Relaxed structures from a DFT study of these cases:
- the reaction Al(dmae)* + F* + Hdmae(g) → Al(dmae)2* + HF(g) (dmae = 2-dimethylaminoethoxide) at a top Al atom (originally bonded to 3 F and 3 O) on fluorinated α-Al2O3(0001), with 10.2 F per nm²
- the reaction Al(dmae)2* + F* → Al vacancy + AlF(dmae)2(g) (dmae = 2-dimethylaminoethoxide) at a top Al atom (originally bonded to 3 F and 3 O) on fluorinated α-Al2O3(0001), with 10.2 F per nm²
- the reaction Al* + 3 F* → Al vacancy + AlF3(g) at a top Al atom (originally bonded to 3 F and 3 O) on fluorinated α-Al2O3(0001), with 10.2 F per nm²
- the reaction Al* + 3 F* + 2 Hdmae(g) → Al vacancy + AlF(dmae)2(g) + 2 HF(g) (dmae = 2-dimethylaminoethoxide) at a top Al atom (originally bonded to 3 F and 3 O) on fluorinated α-Al2O3(0001), with 10.2 F per nm²
- a top Al atom (originally bonded to 3 F and 3 O) carrying 1 dmae (the surface has 1 F fewer; dmae = 2-dimethylaminoethoxide) on fluorinated α-Al2O3(0001), with 10.2 F per nm²
- a top Al atom (originally bonded to 3 F and 3 O) carrying 2 dmae (the surface has 2 F fewer; dmae = 2-dimethylaminoethoxide) on fluorinated α-Al2O3(0001), with 10.2 F per nm²

They can include metastable forms and reference structures, such as a clean host or a free molecule. Learned potentials proposed many of the starting structures, and made any amorphous part.

A slab (Al56C8F26H20N2O72), relaxed in r2SCAN+rVV10 with the first 42 atoms held:
184
Lattice="12.5758 0 0 -6.2879 10.891 0 0 0 30" pbc="T T F"
F 8.126 1.446 6.001
F 3.639 3.002 6.001
F -0.848 4.56 6
F 7.23 6.113 6.001
F 2.74 7.672 6
F -1.755 9.225 6
F 6.331 10.783 6
Al 0.031 0.167 7.603
Al 8.114 1.724 7.604
Al 3.624 3.28 7.603
Al -0.867 4.836 7.604
Al 7.217 6.391 7.604
Al 2.726 7.947 7.604
Al -1.766 9.503 7.603
F 8.436 0.029 8.319
F 3.944 1.584 8.319
F -0.547 3.14 8.318
F 7.538 4.697 8.318
F 3.046 6.253 8.318
F -1.445 7.808 8.318
F 6.639 9.364 8.318
O 11.106 0.622 8.385
O 1.325 1.072 8.357
O 6.614 2.178 8.385
O 9.409 2.628 8.357
O 2.123 3.734 8.385
O 4.918 4.184 8.357
O -2.368 5.29 8.385
O 0.427 5.74 8.357
O 5.716 6.846 8.385
O -4.065 7.295 8.357
O 1.225 8.402 8.385
O 4.02 8.852 8.357
O -3.267 9.957 8.384
O -0.472 10.407 8.357
Al 5.508 1.033 9.221
Al 1.017 2.589 9.221
Al 9.102 4.145 9.221
Al 4.61 5.701 9.221
Al 0.118 7.257 9.221
Al -4.372 8.813 9.221
Al 3.712 10.369 9.221
Al 2.669 0.477 9.541
Al 10.748 2.031 9.536
Al 1.767 5.134 9.545
Al -2.73 6.691 9.54
Al 5.358 8.246 9.538
Al 0.87 9.809 9.539
Al 6.251 3.579 9.553
O 4.297 0.107 10.476
O 6.814 0.524 10.497
O 9.613 0.905 10.465
O -0.201 1.675 10.451
O 2.329 2.083 10.484
O 5.125 2.452 10.486
O 7.876 3.226 10.47
O 10.405 3.648 10.479
O 0.628 4.015 10.47
O 3.387 4.779 10.467
O 5.915 5.194 10.483
O 8.708 5.572 10.479
O -1.11 6.34 10.463
O 1.423 6.753 10.479
O 4.223 7.121 10.467
O 6.988 7.884 10.471
O -3.067 8.304 10.492
O -0.271 8.688 10.472
O 2.498 9.441 10.462
O 5.025 9.855 10.477
O -4.752 10.232 10.463
Al 0.025 0.021 11.265
Al 8.094 1.573 11.308
Al 3.604 3.123 11.327
Al -0.889 4.68 11.295
Al 7.184 6.224 11.304
Al 2.714 7.776 11.287
Al -1.783 9.352 11.283
Al 0.885 2.605 11.83
Al 8.95 4.169 11.826
Al 4.468 5.685 11.829
Al -0.013 7.25 11.806
Al -4.492 8.798 11.81
Al 3.595 10.355 11.795
Al 5.392 1.052 11.859
O 8.388 0.148 12.625
O 11.197 0.496 12.572
O 1.094 0.942 12.617
O 9.194 2.53 12.627
O -0.653 3.249 12.636
O 2.186 3.6 12.642
O 4.697 4.05 12.638
O 0.195 5.619 12.615
O 5.764 6.735 12.634
O 1.274 8.296 12.609
O 3.805 8.702 12.636
O 6.587 9.463 12.641
O -3.201 9.846 12.63
O 3.867 1.666 12.669
O 6.705 2.044 12.686
O 7.442 4.795 12.681
O -2.324 5.167 12.667
O 2.957 6.358 12.665
O 8.3 7.146 12.663
O -1.517 7.92 12.658
O -0.676 10.281 12.711
Al 2.674 0.559 13.543
Al 10.771 2.067 13.47
Al 0.982 9.904 13.508
Al 1.797 5.202 13.626
Al -2.661 6.783 13.594
Al 5.434 8.348 13.559
Al 6.28 3.638 13.669
Al 8.108 1.596 13.941
Al 3.501 3.089 13.943
Al -0.953 4.679 13.894
Al 7.093 6.219 13.892
Al 2.587 7.789 13.874
Al -1.875 9.32 13.871
Al 6.195 10.872 13.854
F 7.008 0.393 14.706
O -0.347 1.601 14.729
F 0.587 4.295 14.693
O -3.02 8.235 14.746
O 2.264 9.319 14.721
O 5.064 9.753 14.699
F -2.254 10.792 14.738
O 9.697 1.112 14.756
O 2.451 1.915 14.785
F 5.066 2.735 14.757
O 7.68 3.085 14.839
O 10.534 3.532 14.847
O 3.164 4.643 14.763
O 5.984 5.133 14.78
F 8.67 5.636 14.841
O -1.326 6.209 14.766
O 1.486 6.692 14.752
F 4.144 7.251 14.835
O 6.777 7.757 14.75
F -0.358 8.825 14.854
O -4.861 10.538 14.913
Al -4.559 8.811 15.401
Al 3.546 10.326 15.389
Al 4.443 5.559 15.459
Al -0.024 7.113 15.489
Al 8.951 3.887 15.708
Al 1.189 1.28 15.827
Al 11.236 2.268 16.136
H 7.381 6.504 16.777
O -0.289 0.895 16.938
O 9.653 2.607 16.948
H 3.646 2.928 16.881
H 3.882 0.597 16.958
F -0.367 3.429 16.954
H -2.782 6.534 17.04
F 4.382 5.688 17.111
F -0.132 7.286 17.127
F -4.544 8.81 17.077
F 3.49 10.411 17.054
H 2.109 3.727 17.276
N 8.557 4.872 17.449
H 6.468 5.142 17.441
C 7.364 5.742 17.546
N 2.154 1.628 17.59
C 2.817 2.958 17.582
H -1.894 5.106 17.597
C -2.803 5.694 17.73
C 3.198 0.591 17.806
H -3.549 10.5 17.894
C 0.031 0.627 18.295
C 9.496 2.799 18.34
H 7.424 3.335 18.282
H -5.942 10.473 18.37
C 8.387 3.811 18.481
H 7.359 6.24 18.519
H 3.199 3.182 18.582
H 3.752 0.824 18.72
C 1.143 1.586 18.689
H 9.225 1.853 18.817
H 0.736 2.591 18.781
H 10.434 3.164 18.774
H -2.85 6.076 18.753
H 11.729 0.762 18.93
H 8.357 4.267 19.475
H 1.628 1.301 19.627

A slab (Al56C8F26H20N2O72), relaxed in r2SCAN+rVV10 with the first 42 atoms held:
184
Lattice="12.5758 0 0 -6.2879 10.891 0 0 0 30" pbc="T T F"
F 8.126 1.446 6.001
F 3.639 3.002 6.001
F -0.848 4.56 6
F 7.23 6.113 6.001
F 2.74 7.672 6
F -1.755 9.225 6
F 6.331 10.783 6
Al 0.031 0.167 7.603
Al 8.114 1.724 7.604
Al 3.624 3.28 7.603
Al -0.867 4.836 7.604
Al 7.217 6.391 7.604
Al 2.726 7.947 7.604
Al -1.766 9.503 7.603
F 8.436 0.029 8.319
F 3.944 1.584 8.319
F -0.547 3.14 8.318
F 7.538 4.697 8.318
F 3.046 6.253 8.318
F -1.445 7.808 8.318
F 6.639 9.364 8.318
O 11.106 0.622 8.385
O 1.325 1.072 8.357
O 6.614 2.178 8.385
O 9.409 2.628 8.357
O 2.123 3.734 8.385
O 4.918 4.184 8.357
O -2.368 5.29 8.385
O 0.427 5.74 8.357
O 5.716 6.846 8.385
O -4.065 7.295 8.357
O 1.225 8.402 8.385
O 4.02 8.852 8.357
O -3.267 9.957 8.384
O -0.472 10.407 8.357
Al 5.508 1.033 9.221
Al 1.017 2.589 9.221
Al 9.102 4.145 9.221
Al 4.61 5.701 9.221
Al 0.118 7.257 9.221
Al -4.372 8.813 9.221
Al 3.712 10.369 9.221
Al 2.668 0.476 9.541
Al 10.75 2.033 9.534
Al 6.254 3.583 9.549
Al 1.765 5.134 9.548
Al -2.73 6.691 9.543
Al 5.359 8.245 9.538
Al 0.868 9.807 9.539
O 4.298 0.107 10.473
O 6.815 0.522 10.496
O 9.614 0.903 10.46
O -0.202 1.676 10.454
O 2.329 2.085 10.483
O 5.129 2.453 10.479
O 7.881 3.227 10.465
O 10.41 3.647 10.483
O 0.626 4.015 10.477
O 3.388 4.779 10.465
O 5.916 5.196 10.48
O 8.712 5.572 10.479
O -1.11 6.339 10.472
O 1.418 6.751 10.485
O 4.221 7.12 10.465
O 6.986 7.887 10.467
O -3.065 8.307 10.488
O -0.271 8.686 10.477
O 2.494 9.438 10.463
O 5.023 9.853 10.476
O -4.755 10.234 10.463
Al 0.024 0.02 11.269
Al 8.096 1.575 11.292
Al 3.611 3.125 11.315
Al -0.891 4.684 11.313
Al 7.185 6.228 11.311
Al 2.712 7.77 11.287
Al -1.784 9.352 11.283
Al 0.898 2.607 11.828
Al 8.952 4.178 11.826
Al 4.469 5.688 11.829
Al -0.022 7.247 11.82
Al -4.495 8.799 11.811
Al 3.592 10.343 11.79
Al 5.396 1.054 11.853
O 8.395 0.152 12.625
O 11.191 0.478 12.564
O 1.091 0.942 12.616
O 9.209 2.529 12.619
O 2.191 3.614 12.638
O 4.704 4.054 12.635
O 0.196 5.614 12.64
O 5.763 6.733 12.632
O 8.296 7.16 12.645
O 1.27 8.298 12.623
O 3.793 8.693 12.628
O 6.578 9.46 12.645
O -3.208 9.857 12.626
O 3.874 1.675 12.652
O 6.714 2.052 12.671
O -0.638 3.241 12.661
O 7.44 4.8 12.666
O -2.311 5.15 12.677
O 2.955 6.357 12.666
O -1.529 7.916 12.672
O -0.676 10.281 12.709
Al 10.789 2.048 13.414
Al 2.672 0.574 13.531
Al 0.988 9.908 13.497
Al 1.803 5.203 13.637
Al -2.691 6.777 13.631
Al 5.421 8.331 13.56
Al 6.304 3.657 13.672
Al 8.103 1.623 13.91
Al 3.538 3.12 13.914
Al -0.967 4.66 13.933
Al 7.106 6.237 13.907
Al 2.596 7.794 13.877
Al -1.896 9.323 13.868
Al 6.188 10.824 13.871
F 7.007 0.409 14.68
O -0.396 1.51 14.724
O 2.466 1.964 14.733
F 5.087 2.732 14.744
F 0.583 4.289 14.748
F 8.695 5.71 14.721
O 6.766 7.78 14.742
O 2.28 9.329 14.749
O 5.001 9.719 14.689
F -2.254 10.816 14.717
O 9.67 1.123 14.765
O 7.708 3.096 14.821
O 3.184 4.651 14.773
O 5.997 5.138 14.777
O -1.334 6.199 14.788
O 1.492 6.696 14.756
F 4.141 7.243 14.835
O -3.038 8.267 14.761
O -2.027 3.512 14.937
F -0.369 8.817 14.851
O -4.89 10.58 14.963
Al -4.582 8.818 15.448
Al 4.475 5.556 15.489
Al -0.03 7.099 15.476
Al 3.537 10.361 15.487
Al 1.191 1.449 15.769
Al 8.927 3.921 15.782
Al 10.963 1.994 16.021
F 11.015 0.295 16.699
H 0.702 9.494 16.66
H 4.052 0.471 16.869
O -0.017 2.331 16.912
H 3.828 2.755 16.879
H 6.82 0.323 16.985
O 9.586 2.591 17.003
F 8.453 4.898 17.047
F 4.352 5.752 17.128
F 0.009 7.309 17.117
F -4.661 8.877 17.116
H 2.298 3.57 17.204
H 2.646 8.296 17.283
C 0.974 10.287 17.335
N 2.448 10.402 17.383
N 2.31 1.446 17.511
C 2.97 2.783 17.545
H 7.696 2.092 17.613
C 3.362 0.423 17.708
H -3.376 10.327 17.763
C 2.972 9.116 17.923
C 8.725 2.017 17.978
H 4.063 9.144 17.967
C 0.218 2.368 18.313
H 0.596 10.04 18.334
C 9.052 0.586 18.379
H 0.9 0.331 18.566
H 3.902 0.639 18.637
C 1.305 1.347 18.596
H 3.306 3.002 18.562
H 0.52 3.378 18.6
H 10.099 0.499 18.66
H -0.696 2.121 18.859
H 8.781 2.628 18.885
H 2.579 8.934 18.929
H 8.456 0.371 19.276
H 1.775 1.513 19.572

A slab (Al56C8F26H20N2O72), relaxed in r2SCAN+rVV10 with the first 42 atoms held:
184
Lattice="12.5758 0 0 -6.2879 10.891 0 0 0 30" pbc="T T F"
F 8.126 1.446 6.001
F 3.639 3.002 6.001
F -0.848 4.56 6
F 7.23 6.113 6.001
F 2.74 7.672 6
F -1.755 9.225 6
F 6.331 10.783 6
Al 0.031 0.167 7.603
Al 8.114 1.724 7.604
Al 3.624 3.28 7.603
Al -0.867 4.836 7.604
Al 7.217 6.391 7.604
Al 2.726 7.947 7.604
Al -1.766 9.503 7.603
F 8.436 0.029 8.319
F 3.944 1.584 8.319
F -0.547 3.14 8.318
F 7.538 4.697 8.318
F 3.046 6.253 8.318
F -1.445 7.808 8.318
F 6.639 9.364 8.318
O 11.106 0.622 8.385
O 1.325 1.072 8.357
O 6.614 2.178 8.385
O 9.409 2.628 8.357
O 2.123 3.734 8.385
O 4.918 4.184 8.357
O -2.368 5.29 8.385
O 0.427 5.74 8.357
O 5.716 6.846 8.385
O -4.065 7.295 8.357
O 1.225 8.402 8.385
O 4.02 8.852 8.357
O -3.267 9.957 8.384
O -0.472 10.407 8.357
Al 5.508 1.033 9.221
Al 1.017 2.589 9.221
Al 9.102 4.145 9.221
Al 4.61 5.701 9.221
Al 0.118 7.257 9.221
Al -4.372 8.813 9.221
Al 3.712 10.369 9.221
Al 2.669 0.475 9.541
Al 10.75 2.032 9.533
Al 6.253 3.583 9.548
Al 1.765 5.134 9.548
Al -2.73 6.691 9.542
Al 5.359 8.245 9.539
Al 0.868 9.807 9.539
O 4.3 0.106 10.475
O 6.815 0.521 10.497
O 9.614 0.902 10.461
O -0.202 1.675 10.455
O 2.33 2.085 10.483
O 5.13 2.453 10.479
O 7.88 3.226 10.465
O 10.41 3.645 10.479
O 0.626 4.015 10.475
O 3.387 4.78 10.466
O 5.915 5.196 10.48
O 8.71 5.572 10.477
O -1.109 6.341 10.469
O 1.419 6.752 10.486
O 4.221 7.12 10.466
O 6.985 7.888 10.467
O -3.065 8.307 10.488
O -0.27 8.687 10.478
O 2.494 9.439 10.465
O 5.024 9.854 10.477
O -4.754 10.234 10.464
Al 0.024 0.021 11.269
Al 8.097 1.574 11.293
Al 3.612 3.124 11.314
Al -0.892 4.684 11.306
Al 7.183 6.228 11.31
Al 2.713 7.771 11.291
Al -1.784 9.35 11.285
Al 0.899 2.608 11.828
Al 8.949 4.176 11.823
Al 4.468 5.69 11.831
Al -0.02 7.248 11.819
Al -4.495 8.8 11.811
Al 3.593 10.343 11.792
Al 5.398 1.051 11.854
O 8.395 0.155 12.627
O 11.191 0.477 12.569
O 1.093 0.942 12.616
O 3.876 1.675 12.649
O 9.207 2.527 12.617
O 2.19 3.616 12.639
O 4.703 4.055 12.634
O 0.197 5.614 12.635
O 5.762 6.734 12.633
O 8.294 7.159 12.643
O 1.272 8.299 12.627
O 3.798 8.694 12.63
O 6.58 9.461 12.648
O -3.205 9.857 12.625
O 6.712 2.047 12.675
O -0.639 3.241 12.655
O 7.439 4.8 12.665
O -2.314 5.15 12.662
O 2.953 6.36 12.671
O -1.527 7.918 12.669
O -0.67 10.281 12.718
Al 10.786 2.05 13.413
Al 2.677 0.574 13.529
Al 0.996 9.909 13.499
Al 1.799 5.207 13.64
Al -2.695 6.775 13.619
Al 5.423 8.334 13.564
Al 6.303 3.655 13.672
Al 8.104 1.618 13.913
Al 3.539 3.124 13.911
Al -0.972 4.659 13.917
Al 7.103 6.235 13.907
Al 2.595 7.797 13.885
Al -1.892 9.32 13.871
Al 6.194 10.829 13.872
F 7.011 0.399 14.706
O -0.386 1.518 14.719
O 2.473 1.964 14.729
F 5.086 2.733 14.743
F 0.576 4.295 14.744
F 8.692 5.705 14.72
O 6.768 7.779 14.743
O 2.301 9.344 14.735
O 5.018 9.724 14.707
F -2.252 10.814 14.719
O 9.67 1.125 14.777
O 7.704 3.091 14.818
O 3.181 4.655 14.774
O 5.994 5.137 14.776
O -1.348 6.193 14.762
O 1.483 6.706 14.768
F 4.141 7.245 14.841
O -3.04 8.264 14.755
O 10.542 3.516 14.917
F -0.375 8.805 14.876
O -4.884 10.582 14.964
Al -4.58 8.817 15.446
Al 4.474 5.556 15.492
Al -0.055 7.078 15.481
Al 3.557 10.362 15.507
Al 1.204 1.45 15.768
Al 8.914 3.928 15.779
Al 10.989 2.028 16.011
F 11.013 0.358 16.718
H 0.653 9.694 16.652
H 4.07 0.459 16.882
H 7.461 1.059 16.884
O 0.013 2.357 16.901
H 3.855 2.741 16.873
O 9.634 2.644 17.004
F 8.382 4.883 17.04
F 4.353 5.752 17.131
F -0.137 7.144 17.132
F -4.647 8.87 17.114
H 2.333 3.569 17.197
H 1.791 8.423 17.153
C 1.386 9.401 17.393
N 2.485 10.391 17.418
N 2.327 1.445 17.508
C 2.998 2.777 17.538
C 3.371 0.415 17.714
C 8.112 0.817 17.727
H -3.375 10.321 17.763
C 8.956 2.031 18.085
C 0.244 2.391 18.302
H 3.793 9.003 18.323
H 0.906 9.344 18.374
H 8.267 2.775 18.497
H 0.904 0.348 18.563
H 3.901 0.625 18.648
H 7.465 0.637 18.598
C 1.32 1.359 18.591
H 3.337 2.995 18.555
H 0.553 3.399 18.591
C 3.351 9.974 18.552
H 4.149 10.686 18.723
H -0.673 2.151 18.845
H 9.676 1.789 18.872
H 2.742 9.878 19.456
H 1.789 1.523 19.567
